First-principles data

Within DFT (r2SCAN), C54 TiGe<sub>2</sub> (Fddd) is found to have a plasma energy (a) of 5.1 eV, a plasma energy (b) of 5.0 eV and a plasma energy (c) of 4.9 eV.
BiB2O4F (P32) was studied in DFT (r2SCAN), where its rms displacement along one axis at 0 K (Bi) equals 0.030 Å, its rms displacement along one axis at 0 K (B) equals 0.050 Å, its rms displacement along one axis at 0 K (O) equals 0.054 Å and its rms displacement along one axis at 0 K (F) equals 0.066 Å.
Na<sub>2</sub>BeB<sub>2</sub>O<sub>5</sub> (C2/c) was studied in DFT (r2SCAN), where its static dielectric constant equals 5.5.
Within HSE06 + SOC, p-type transport in Na<sub>2</sub>OsO<sub>4</sub> (P-62m) is found to have a Seebeck coefficient at 900 K (doping 1e+18 per cm³) of 824 μV/K, a Seebeck coefficient at 900 K (doping 1e+19 per cm³) of 626 μV/K, a Seebeck coefficient at 900 K (doping 1e+20 per cm³) of 427 μV/K and a Seebeck coefficient at 900 K (doping 1e+21 per cm³) of 230 μV/K.
Within r2SCAN + SOC, NaCu<sub>3</sub>Te<sub>2</sub> (R-3m) (remark: The undoped crystal's own electrons and holes change the coefficient by 10 μV/K or more up to 10¹⁸ per cm³ at 600 K and up to 10¹⁹ at 900 K, and the second set's often at heavier doping and lower temperature too. Those values, of which some even have their sign reversed, hang on the gap, and on giving electrons and holes the same relaxation time. r2SCAN usually makes a gap too narrow. HSE06 gives these bands a gap of 0.79 eV) is found to have a undoped Seebeck coefficient (a, 300 K) of -203 μV/K, a undoped Seebeck coefficient (a, 600 K) of -151 μV/K, a undoped Seebeck coefficient (a, 900 K) of -123 μV/K, a undoped Seebeck coefficient (c, 300 K) of -742 μV/K, a undoped Seebeck coefficient (c, 600 K) of -437 μV/K and a undoped Seebeck coefficient (c, 900 K) of -376 μV/K.
Within r2SCAN+rVV10, Bi<sub>4</sub>SnS<sub>7</sub> (P-3m1) (remark: without LO-TO splitting) is found to have a highest zone-center phonon of 266 cm-1.
Ga<sub>2</sub>S<sub>3</sub> (Cmc2<sub>1</sub>) was studied in r2SCAN+rVV10, where its vibrational free energy (50 K) equals 41 meV/atom, its vibrational free energy (100 K) equals 38 meV/atom, its vibrational free energy (200 K) equals 23 meV/atom, its vibrational free energy (298 K) equals -2 meV/atom, its vibrational free energy (600 K) equals -119 meV/atom and its vibrational free energy (1000 K) equals -333 meV/atom.
Ba<sub>7</sub>Sn(BO<sub>3</sub>)<sub>6</sub> (R-3) was studied in DFT (r2SCAN), where its strongest Raman line equals 331 cm-1, its strongest Raman line percent of area equals 22, its strongest Raman line efficiency equals 43 ×10⁻⁹ per cm per sr, its total Raman efficiency equals 200 ×10⁻⁹ per cm per sr and its mean electronic permittivity equals 3.11.